First-principles data

Si2N2O [Cmc21], Bi on Si's site, net spin 0 μB at charge -1 and 1 μB at charge -2; HSE06 + one-dimensional multiphonon theory (remark: it has rearranged away from the named sites; one charge is never the lowest (negative U); such values missed their lab check badly, and real capture can be far faster); electron capture cross section by direct multiphonon emission at room temperature for the defect in charge state -1: 3.8e-21 cm²; electron capture cross section by direct multiphonon emission at 150 K for the defect in charge state -1: 4.5e-23 cm²; electron capture cross section by direct multiphonon emission at 450 K for the defect in charge state -1: 2.6e-20 cm²; nonradiative electron capture coefficient at room temperature, direct multiphonon emission, for a center initially in charge state -1: 6.6e-14 cm³/s; activation energy of the electron capture cross-section near 300 K, charge state -1: 0.14 eV
B4 ZnO, vacancy-silver pair (Vac_Zn–Ag_Zn), M_tot = 1 μ_B at q = 0, M_tot = 0 μ_B at q = -1; HSE06 + one-dimensional multiphonon theory (remark: a lower electronic state was found; the carrier changes its orbital on the way; from an extrapolated curve; such values missed their lab check badly, and real capture can be far faster); hole capture cross section by direct multiphonon emission at room temperature for the defect in charge state -1: 2.2e-14 cm²; hole capture cross section by direct multiphonon emission at 150 K for the defect in charge state -1: 4.9e-14 cm²; hole capture cross section by direct multiphonon emission at 450 K for the defect in charge state -1: 1.3e-14 cm²; hole trapping coefficient at room temperature via direct multiphonon emission, trap charge state -1 prior to capture: 2e-07 cm³/s; activation energy of the hole capture cross section near 300 K for charge state -1: -0.03 eV
theta-Al2O3, oxygen vacancy defect (Vac_O), O site, CN = 3 (Al), d_avg = 1.83 Å, M = 1 μB (q = +1), 0 μB (q = 0), metastable at q = 0; r2SCAN + one-dimensional multiphonon theory with HSE06 coupling (remark: one charge is never the lowest (negative U); such values missed their lab check badly, and real capture can be far faster); hole capture cross section by direct multiphonon emission at room temperature for the defect in charge state 0: 1.4e-16 cm²
cubic GaAs, antimony-on-gallium substitution (Sb_Ga), M_tot = 1 μ_B at q = +1, M_tot = 0 μ_B at q = 0; HISS + one-dimensional multiphonon theory with HSE06 coupling (remark: such values missed their lab check badly, and real capture can be far faster); electron capture cross section by direct multiphonon emission at room temperature for the defect in charge state +1: 4.7e-15 cm²
zinc-blende ZnS [F-43m], vacancy of Zn, net spin 0 μB at charge 0 and 1 μB at charge -1; HISS + one-dimensional multiphonon theory with HSE06 coupling (remark: one charge is never the lowest (negative U); one vibration describes it poorly; from an extrapolated curve; other routes probably dominate; such values missed their lab check badly, and real capture can be far faster); hole capture cross section by direct multiphonon emission at room temperature for the defect in charge state -1: 5.3e-21 cm²
rutile SnO2, zinc-on-tin substitution (Zn_Sn), M_tot = 3 μ_B at q = +1, M_tot = 2 μ_B at q = 0; HSE06 + one-dimensional multiphonon theory (remark: the same atoms are lower as another defect; the carrier changes its orbital on the way; from an extrapolated curve; such values missed their lab check badly, and real capture can be far faster); hole capture cross section by direct multiphonon emission at room temperature for the defect in charge state 0: 6.5e-17 cm²; hole capture cross section by direct multiphonon emission at 150 K for the defect in charge state 0: 4.3e-17 cm²; hole capture cross section by direct multiphonon emission at 450 K for the defect in charge state 0: 8.2e-17 cm²; hole trapping coefficient at room temperature via direct multiphonon emission, trap charge state 0 prior to capture: 6.4e-10 cm³/s; activation energy of the hole capture cross section near 300 K for charge state 0: 0.02 eV
hexagonal GaN, manganese-fluorine pair (Mn_Ga–F_N), M_tot = 4 μ_B at q = +2, M_tot = 5 μ_B at q = +1; HSE06 + one-dimensional multiphonon theory (remark: such values missed their lab check badly, and real capture can be far faster); hole capture cross section by direct multiphonon emission at room temperature for the defect in charge state +1: 1.7e-18 cm²; hole capture cross section by direct multiphonon emission at 150 K for the defect in charge state +1: 4.1e-19 cm²; hole capture cross section by direct multiphonon emission at 450 K for the defect in charge state +1: 3e-18 cm²; hole trapping coefficient at room temperature via direct multiphonon emission, trap charge state +1 prior to capture: 1.8e-11 cm³/s; activation energy of the hole capture cross section near 300 K for charge state +1: 0.04 eV
monoclinic HfO2, hydrogen-vacancy pair (H_i–Vac_Hf), spin state with total moment 0 μB for defect charge -1 and 1 μB for defect charge -2, metastable form of the defect at charge -2; HISS + one-dimensional multiphonon theory with HSE06 coupling (remark: a lower electronic state was found; one charge is never the lowest (negative U); one vibration describes it poorly; from an extrapolated curve; such values missed their lab check badly, and real capture can be far faster); electron capture cross section by direct multiphonon emission at room temperature for the defect in charge state -1: 7.5e-20 cm²
monoclinic Ga2O3, hydrogen-vacancy pair (H_i–Vac_Ga), Ga site, CN = 4 (O), d_avg = 1.84 Å, M = 2 μB (q = 0), 1 μB (q = -1), metastable at q = 0; HSE06 + one-dimensional multiphonon theory (remark: one charge is never the lowest (negative U); the spin is unsure; the carrier changes its orbital on the way; the host also self-traps holes; from an extrapolated curve; near or past the s-wave limit, so it only shows fast capture; such values missed their lab check badly, and real capture can be far faster); hole capture cross section by direct multiphonon emission at room temperature for the defect in charge state -1: 7e-14 cm²; hole capture cross section by direct multiphonon emission at 150 K for the defect in charge state -1: 1.6e-13 cm²; hole capture cross section by direct multiphonon emission at 450 K for the defect in charge state -1: 4.1e-14 cm²; hole trapping coefficient at room temperature via direct multiphonon emission, trap charge state -1 prior to capture: 4.2e-07 cm³/s; activation energy of the hole capture cross section near 300 K for charge state -1: -0.03 eV
4H-SiC, carbon-magnesium pair (C_i–Mg_Si), quasi-cubic (k) Si site, total magnetic moment 1 μB for q = +1 and 0 μB for q = 0, metastable configuration for q = 0; HSE06 + one-dimensional multiphonon theory (remark: it has rearranged away from the named sites; from an extrapolated curve; such values missed their lab check badly, and real capture can be far faster); hole capture cross section by direct multiphonon emission at room temperature for the defect in charge state 0: 6.8e-16 cm²; hole capture cross section by direct multiphonon emission at 150 K for the defect in charge state 0: 7.9e-16 cm²; hole capture cross section by direct multiphonon emission at 450 K for the defect in charge state 0: 6.7e-16 cm²; hole trapping coefficient at room temperature via direct multiphonon emission, trap charge state 0 prior to capture: 6.2e-09 cm³/s; activation energy of the hole capture cross section near 300 K for charge state 0: 0.00 eV
zinc-blende GaP [F-43m], Cl on P's site, net spin 0 μB at charge +2 and 1 μB at charge +1; r2SCAN + one-dimensional multiphonon theory with HSE06 coupling (remark: one charge is never the lowest (negative U); other routes probably dominate; such values missed their lab check badly, and real capture can be far faster); electron capture cross section by direct multiphonon emission at room temperature for the defect in charge state +2: 3.7e-21 cm²
c-In2O3, selenium-on-oxygen substitution (Se_O), M_tot = 0 μ_B at q = +6, M_tot = 1 μ_B at q = +5; r2SCAN + one-dimensional multiphonon theory with HSE06 coupling (remark: it has rearranged away from the named sites; one charge is never the lowest (negative U); an unsure charge correction; one vibration describes it poorly; from an extrapolated curve; near or past the s-wave limit, so it only shows fast capture; such values missed their lab check badly, and real capture can be far faster); electron capture cross section by direct multiphonon emission at room temperature for the defect in charge state +6: 6.3e-13 cm²
beta-Si3N4 [P63/m], C on Si's site next to C on Si's site, net spin 0 μB at charge 0 and 1 μB at charge -1, in a metastable form at charge 0; DD-r2SCAN + one-dimensional multiphonon theory with HSE06 coupling (remark: one charge is never the lowest (negative U); the pair isn't bound at some charges; other routes probably dominate; such values missed their lab check badly, and real capture can be far faster); hole capture cross section by direct multiphonon emission at room temperature for the defect in charge state -1: 1.3e-21 cm²
HfZrO4 [Pc], C on O's site, on the O site with 2 Hf + 2 Zr neighbours at a mean 2.19 Å, net spin 1 μB at charge +5 and 0 μB at charge +4; r2SCAN + one-dimensional multiphonon theory with HSE06 coupling (remark: it has rearranged away from the named sites; one charge is never the lowest (negative U); an unsure charge correction; a lower structure may be missing; other routes probably dominate; such values missed their lab check badly, and real capture can be far faster); electron capture cross section by direct multiphonon emission at room temperature for the defect in charge state +5: 8.4e-22 cm²
ZB InP, phosphorus on the indium site (P_In), spin state with total moment 1 μB for defect charge +1 and 0 μB for defect charge 0, metastable form of the defect at charge 0; r2SCAN + one-dimensional multiphonon theory with HSE06 coupling (remark: such values missed their lab check badly, and real capture can be far faster); electron capture cross section by direct multiphonon emission at room temperature for the defect in charge state +1: 1.9e-13 cm²
alpha-quartz SiO2, vacancy-vacancy pair (Vac_O–Vac_O), spin state with total moment 1 μB for defect charge +1 and 0 μB for defect charge 0, metastable form of the defect at charge 0; HISS + one-dimensional multiphonon theory with HSE06 coupling (remark: one charge is never the lowest (negative U); other routes probably dominate; depends on where the coupling is taken; such values missed their lab check badly, and real capture can be far faster); electron capture cross section by direct multiphonon emission at room temperature for the defect in charge state +1: 3.1e-20 cm²
fluorite CaF2, interstitial fluorine (F_i), M_tot = 1 μ_B at q = 0, M_tot = 0 μ_B at q = -1; HISS + one-dimensional multiphonon theory with HSE06 coupling (remark: the carrier changes its orbital on the way; from an extrapolated curve; near or past the s-wave limit, so it only shows fast capture; such values missed their lab check badly, and real capture can be far faster); hole capture cross section by direct multiphonon emission at room temperature for the defect in charge state -1: 1.4e-13 cm²
InGaZnO4 [P2/m], Si on Ga's site next to interstitial F, with its cations ordered, net spin 1 μB at charge +1 and 0 μB at charge 0, in a metastable form at charge 0; DD-r2SCAN + one-dimensional multiphonon theory with HSE06 coupling (remark: the same atoms are lower as another defect; one vibration describes it poorly; the carrier changes its orbital on the way; from an extrapolated curve; near or past the s-wave limit, so it only shows fast capture; such values missed their lab check badly, and real capture can be far faster); hole capture cross section by direct multiphonon emission at room temperature for the defect in charge state 0: 4e-14 cm²
diamond (C), chlorine substitutional (Cl_C), M_tot = 3 μ_B at q = 0, M_tot = 2 μ_B at q = -1; HSE06 + one-dimensional multiphonon theory (remark: the spin is unsure; from an extrapolated curve; such values missed their lab check badly, and real capture can be far faster); electron capture cross section by direct multiphonon emission at room temperature for the defect in charge state 0: 9.9e-19 cm²; electron capture cross section by direct multiphonon emission at 150 K for the defect in charge state 0: 4.3e-19 cm²; electron capture cross section by direct multiphonon emission at 450 K for the defect in charge state 0: 3.2e-18 cm²; nonradiative electron capture coefficient at room temperature, direct multiphonon emission, for a center initially in charge state 0: 1.7e-11 cm³/s; activation energy of the electron capture cross-section near 300 K, charge state 0: 0.06 eV
diamond cubic Si, tellurium-arsenic pair (Te_Si–As_Si), M_tot = 1 μ_B at q = +2, M_tot = 0 μ_B at q = +1; r2SCAN + one-dimensional multiphonon theory with HSE06 coupling (remark: it has rearranged away from the named sites; the pair isn't bound at some charges; one vibration describes it poorly; one charge would lose its carrier to a band; such values missed their lab check badly, and real capture can be far faster); hole capture cross section by direct multiphonon emission at room temperature for the defect in charge state +1: 9.2e-20 cm²
MgO [Fm-3m], Mn on Mg's site, net spin 4 μB at charge +1 and 5 μB at charge 0; HISS + one-dimensional multiphonon theory with HSE06 coupling (remark: from an extrapolated curve; other routes probably dominate; such values missed their lab check badly, and real capture can be far faster); hole capture cross section by direct multiphonon emission at room temperature for the defect in charge state 0: 8.2e-22 cm²
rutile TiO2, mercury-on-titanium substitution (Hg_Ti), M_tot = 1 μ_B at q = +1, M_tot = 0 μ_B at q = 0; HISS + one-dimensional multiphonon theory with HSE06 coupling (remark: one charge is never the lowest (negative U); depends on the cell's size; other routes probably dominate; such values missed their lab check badly, and real capture can be far faster); electron capture cross section by direct multiphonon emission at room temperature for the defect in charge state +1: 4.2e-21 cm²
2H-WS2 [P6_3/mmc, #194], hydrogen at an interstitial site (H_i), spin state with total moment 0 μB for defect charge +1 and 1 μB for defect charge 0, metastable form of the defect at charge +1; HSE06 + one-dimensional multiphonon theory (remark: one vibration describes it poorly; such values missed their lab check badly, and real capture can be far faster); hole capture cross section by direct multiphonon emission at room temperature for the defect in charge state 0: 1.2e-15 cm²; hole capture cross section by direct multiphonon emission at 150 K for the defect in charge state 0: 1.3e-15 cm²; hole capture cross section by direct multiphonon emission at 450 K for the defect in charge state 0: 1.4e-15 cm²; hole trapping coefficient at room temperature via direct multiphonon emission, trap charge state 0 prior to capture: 1.8e-08 cm³/s; activation energy of the hole capture cross section near 300 K for charge state 0: 0.00 eV
diamond-cubic Ge [Fd-3m], Pd on Ge's site, net spin 1 μB at charge +1 and 0 μB at charge 0; r2SCAN + one-dimensional multiphonon theory with HSE06 coupling (remark: the spin is unsure; one charge would lose its carrier to a band; such values missed their lab check badly, and real capture can be far faster); hole capture cross section by direct multiphonon emission at room temperature for the defect in charge state 0: 3.5e-15 cm²